Calculated properties

Q: What does DFT-r2SCAN give for CrMnAs (space group P4/nmm)?
A: The magnetic moment is 0.00 μB per atom.

Q: What does r²SCAN+rVV10 give for RbSbS3 (space group P21)?
A: The hole mass (at 21° from [101]) is 1.2 m_e, the hole mass (along b) is 1.5 m_e and the hole mass (at 9° from [10−1]) is 3.5 m_e.

Task: estimate the DFT-r2SCAN result for Ga2Ti3O (space group #213).
Answer: electrons per atom (filled shells, Ti 3d) 2.9, band centre from the Fermi level (filled shells, Ti 3d) -1.74 eV, electrons per atom (filled shells, Ga 4s) 1.0, band centre from the Fermi level (filled shells, Ga 4s) -7.68 eV, electrons per atom (filled shells, Ga 4p) 2.5 and band centre from the Fermi level (filled shells, Ga 4p) -3.57 eV

Task: estimate the r²SCAN+rVV10 shifted to the HSE06 gap result for stibnite (Sb2S3).
Answer: computed onset above band gap 0.16 eV, onset of direct absorption at 10 per μm 2.42 eV, direct absorption at 589 nm 5.8 per μm and efficiency of an ideal solar cell 0.5 μm thick by direct absorption 21.0 %

Q: What does DFT-r2SCAN give for CrFe12Ge3 (space group Pm-3m)?
A: The nearest neighbours (Cr–Fe) is 2.47 Å, the nearest neighbours (Fe–Fe) is 2.48 Å and the nearest neighbours (Fe–Ge) is 2.50 Å.

Task: estimate the DFT-r2SCAN result for Sc8C3OS3 (space group #166).
Answer: interband ε2 (0.5 eV) 38, interband ε2 (0.75 eV) 22, interband ε2 (1 eV) 8.3, interband ε2 (1.25 eV) 6.0, interband ε2 (1.5 eV) 3.6 and interband ε2 (2 eV) 5.5

Q: What does DFT-r2SCAN give for InBi2SrO6 (space group #146)?
A: The nearest neighbours (In–O) is 2.17 Å, the nearest neighbours (Bi–O) is 2.24 Å and the nearest neighbours (Sr–O) is 2.45 Å.

Task: estimate the DFT-r2SCAN result for Al7Ni2La3 (space group #166).
Answer: bulk modulus 84 GPa

Q: What does r²SCAN shifted to the HSE06 gap give for CdYIO6 (space group #163)?
A: The refractive index at long wavelengths is 1.91, the electronic permittivity is 3.66, the refractive index at 589 nm is 1.95, the birefringence at long wavelengths is 0.079, the birefringence at 589 nm is 0.079 and the Abbe number is 33.

Q: What does r²SCAN+U+rVV10 shifted to the HSE06 gap give for CaInVCl6 (space group P312)?
A: The computed onset above band gap is 0.06 eV, the onset of direct absorption at 10 per μm is 3.45 eV, the direct absorption at 589 nm is 2.7 per μm and the efficiency of an ideal solar cell 0.5 μm thick by direct absorption is 17.1 %.

Task: estimate the r²SCAN+rVV10 result for La2GeTe (space group Pmmn).
Answer: computed band gap 0.00 eV

Task: estimate the DFT-r2SCAN result for Nb2O5 (space group #2).
Answer: distance to the next valence band 0.01 eV

Task: estimate the r²SCAN+rVV10 result for rock-salt EuS (space group #225).
Answer: interband ε2 (3 eV) 1.6 and interband ε2 (5 eV) 3.7

Q: What does r²SCAN+rVV10 give for AlBa4As4 (space group #137)?
A: The mean Bader charge (Ba) is 1.32 e, the mean Bader charge (Al) is 1.88 e and the mean Bader charge (As) is -1.79 e.

Task: estimate the r²SCAN+rVV10 result for C8H4F4N2O (space group P-1).
Answer: electron effective mass 0.94 electron masses

Task: estimate the DFT-r2SCAN result for Ga4Ru2Sc3 (space group #12).
Answer: interband ε2 (0.5 eV) 26, interband ε2 (0.75 eV) 31, interband ε2 (1 eV) 32, interband ε2 (1.25 eV) 27, interband ε2 (1.5 eV) 32 and interband ε2 (2 eV) 23

Task: estimate the r²SCAN+rVV10 result for SnAsN (space group #14).
Answer: permittivity at 633 nm (ε1) -1.4 and permittivity at 633 nm (ε2) 20

Q: What does DFT-r2SCAN give for Cu4CaAs2 (space group #136)?
A: The mean Bader charge (Ca) is 1.40 e, the mean Bader charge (Cu) is 0.12 e and the mean Bader charge (As) is -0.93 e.

Task: estimate the DFT-HSE06 result for SnAl2Se4 (space group #87).
Answer: computed least direct gap 1.51 eV, computed band gap with spin-orbit coupling 1.19 eV and computed least direct gap with spin-orbit coupling 1.47 eV

Task: estimate the DFT-HSE06 result for NiRa2F6 (space group #139).
Answer: computed band gap 6.12 eV

Task: estimate the r²SCAN+rVV10 result for Ra2Rb2O3 (space group #12).
Answer: energy above hull 34 meV/atom, cohesive energy 3.87 eV/atom, density 6.03 g/cm³ and formation energy with spin-orbit coupling -1.944 eV/atom

Q: What does DFT-r2SCAN give for AlPt2Mg (space group #225)?
A: The volume is 14.8 Å³ per atom.

Q: What does r²SCAN+rVV10 shifted to the HSE06 gap give for C7H13N3O3 (space group #4)?
A: The refractive index at 589 nm (along b) is 1.50, the refractive index at 589 nm (at 28° from a) is 1.73 and the refractive index at 589 nm (at 20° from c) is 1.83.

Task: estimate the DFT-r2SCAN result for Pd6RuV2 (space group #12).
Answer: magnetic moment 0.22 μB per atom